Calculated properties

Calculations on a neutral Zr vacancy (VZr) in rock-salt ZrC (space group Fm-3m, no. 225) (54-site supercell, μ_Zr at the Zr-rich limit) with MACE-MPA-0 (machine-learned potential) yield an E_form of 8.11 eV.
Calculations on a neutral Zn vacancy (VZn) in BaMg2Zn2Si3 (space group P-4m2, no. 115) (pure-element reservoirs, 32-atom supercell) with PBE+D3(BJ) (remark: doubtful: it includes the strain energy of another functional's geometry) yield an E_form of 1.23 eV.
Experiment gives KCl (Fm-3m) a surface energy of 0.11 J/m² (298 K). With GGA-PBEsol, we obtain for a (110) slab of CsCl-type KCl (8.1 Å thick film) (remark: doubtful: it includes the strain energy of another functional's geometry) a surface energy per unit area of 0.22 J/m2.
Calculations on Al3FeCo2Ni2 (space group I4mm) with GGA-PBEsol yield a D(E) averaged from about 0.4 eV below to about 0.4 eV above EF of 0.626 states/eV per atom, a spin polarization near EF of -24.55 % and a maximum site-projected spin moment of 2.756 μB.
With GGA-PBE, we obtain for Sc6AlIn3N10 (space group Pm, no. 6) (remark: doubtful) an effective mass of electrons of 0.59 m₀.
With r²SCAN, we obtain for Mg-site Li (LiMg) (site 4 of 5) in Mg5ZnO6 (space group Amm2, no. 38) (doped with 10% lithium) a calculated widest band gap in the vicinity of the Fermi level of 3.293 eV and a calculated gap between the highest occupied and lowest unoccupied levels of 0.000 eV.
Calculations on Si-site Sb (Sb_Si) (site 2 of 3) in V2Si3C5 (space group P3m1, no. 156) (1/12 substitution) with GGA-PBE yield a substitution energy E_sub of 3.15 eV.
Calculations on a neutral C vacancy (4-fold site) in NbSiC2 (space group P63mc) (32-atom cell, from the pure elements) with PET-MAD-S 1.6 (machine-learned potential) yield an E_form of 0.60 eV.
With LAK, we obtain for a freestanding sheet of Ge2Sc2S5 (space group P-3m1, no. 164) (1 ML) (remark: doubtful: it includes the strain energy of another functional's geometry) a ΔHf of -1.18 eV/atom.
When bulk InSe (rhombohedral, R3m) is measured, the smallest direct gap is 1.35 eV. Calculations on a freestanding sheet of InSe (space group R3m, no. 160) (3 ML) with HSE06@PBE yield a calculated smallest direct gap of 1.427 eV.
Calculations on a neutral Co vacancy (VCo) in B2 CoFe (supercell size: 32 atoms) with GGA-PBE yield an average displacement of first-nearest-neighbor atoms away from the defect site of -0.078 Å and a maximum host-atom displacement Δr_max of 0.078 Å.
Calculations on a neutral N vacancy (VN) (next to 3 Si) in ZrSi5N8 (space group I-4, no. 82) (supercell size: 28 atoms) with HSE06@PBE yield a calculated widest band gap in the vicinity of the Fermi level of 1.405 eV, a calculated gap between the highest occupied and lowest unoccupied levels of 1.093 eV, a total magnetic moment per cell of 1 μB and a maximum site-projected spin moment of 0.191 μB.
Calculations on Cd substituting for Na in NaSi2N3 (space group Cmc21) (16.7% Cd) with GGA-PBEsol (remark: doubtful: the moment doesn't fit the electron count, so bands are partly filled on this k-mesh) yield a total magnetic moment per cell of 0.597 μB and a maximum site-projected spin moment of 0.170 μB.
With PET-MAD-S 1.6 (machine-learned potential), we obtain for a (100) slab of Au4N3F3 (space group C2, no. 5) (17.9 Å thick film) a surface energy per unit area of 0.24 J/m2.
As measured, Sb2Se1.5Te1.5 (alloy) has an optical gap of 0.09 eV (optical properties). Calculations on Sb4Se3Te3 (space group C2/m, no. 12) with PBEsol+D3 yield a calculated band gap of 0.00 eV.
Measurements on SiO2 (phase not stated) find an electron affinity of 0.9 eV. Calculations on a (100) slab of stishovite (SiO2) (space group P42/mnm, no. 136) (12.6 Å thick film) with HSE06@PBE yield an electron affinity χ of 3.29 eV.
With r²SCAN, we obtain for Pb4Hf3ZrS12 (space group Pm, no. 6) (remark: doubtful: it includes the strain energy of another functional's geometry) a ΔHf of -1.36 eV/atom.
Calculations on a neutral C vacancy (VC) in ZrTaC2 (space group R-3m, no. 166) (supercell size: 28 atoms) with GGA-PBEsol yield a D(E) averaged from about 0.4 eV below to about 0.4 eV above EF of 0.262 states/eV per atom.
Calculations on N-site C (CN) in InGaAl2N4 (space group P-42m, no. 111) (1/16 substitution) with PBE0@PBE (remark: doubtful) yield a calculated widest band gap in the vicinity of the Fermi level of 1.760 eV and a calculated gap between the highest occupied and lowest unoccupied levels of 1.760 eV.
Calculations on a neutral H interstitial in wurtzite MgTe (space group P63mc) (36-atom cell, Te-rich) with GGA-PBEsol yield an E_form of 1.86 eV.
Calculations on GeSiO4 (space group Cmmm, no. 65) with PBE0@PBE yield a calculated band gap of 6.01 eV.
With r²SCAN, we obtain for a (010) slab of Ti2Ni2GeSi (space group P21/m, no. 11) (3.7 Å thick film) a surface energy per unit area of 2.21 J/m2.
With RPBE, we obtain for a (100) slab of Sn2SSe (space group Pmn21, no. 31) (4.1 Å thick film) an electron affinity χ of 3.82 eV.
With r²SCAN, we obtain for a (110) slab of zinc-blende SiC (H-passivated thin film, t = 6.2 Å) an ionization potential (IP) of 5.34 eV.
Calculations on MgZnLa4O8 (space group Cmmm, no. 65) with PBE+D3+U (remark: doubtful: it includes the strain energy of another functional's geometry) yield an energy relative to the composition-weighted average of MgLa2O4 and ZnLa2O4 in their I4/mmm forms of 0.365 meV atom⁻¹.
With GGA-PBE, we obtain for a neutral Te vacancy in WMoSe3Te (space group P3m1) (24-atom cell, from the pure elements) (remark: doubtful: it includes the strain energy of another functional's geometry) an E_form of 1.61 eV.
With PET-OMAD-S (machine-learned potential), we obtain for In3PAsSb (space group Imm2, no. 44) an atomic volume of 29.2 Å3/atom.
With SevenNet-l3i5 (machine-learned potential), we obtain for InAu3O2 (space group R-3m) an atomic volume of 18.1 Å3/atom.
Calculations on the neutral C interstitial (C_i) in ThAl3 (space group P63/mmc, no. 194) (supercell size: 24 atoms) with r2SCAN+SOC yield a D(E) averaged from about 0.4 eV below to about 0.4 eV above EF of 0.426 states/eV per atom.
Calculations on a neutral Mn self-interstitial (Mn_i) in Mn5O8 (space group C2/m, no. 12) (supercell size: 26 atoms) with GGA-PBE (remark: doubtful: the moment doesn't fit the electron count, so bands are partly filled on this k-mesh) yield a total magnetic moment per cell of 2.809 μB and a maximum site-projected spin moment of 3.556 μB.
With PBE0@PBE, we obtain for a (010) slab of In2Al2PAs3 (space group Cm, no. 8) (10.3 Å thick film) an electron affinity χ of 3.78 eV.
With GGA-PBE, we obtain for As-site Ge (GeAs) in InAlAsBi (space group R3m, no. 160) (1/7 substitution) a substitution energy E_sub of 1.02 eV.